Simulation summary

r2SCAN run on Zr3Ir2 in P-3m1 finished: L* = 75, CIELAB a* (+ red, − green) = -2, CIE b* = 7, CIE 1976 a,b chroma = 8
r2SCAN + SOC run on Tl3PaS4 in Cmmm, No. 65 finished: valence-band spin splitting = 0.00 meV, spin-splitting parameter α of the valence band = 0.00 eV Å, spin splitting Δ_CB = 0.00 meV, spin-splitting parameter α of the conduction band = 0.00 eV Å